Simulation summary

We ran HSE06+D3 on HgAu2SnTe2Se2 (C2) and found that its theoretical least direct gap is 1.72 eV, its theoretical band gap with spin-orbit coupling is 1.39 eV, its density is 8.48 g/cm³ and its energy above competing phases is 122 meV/atom.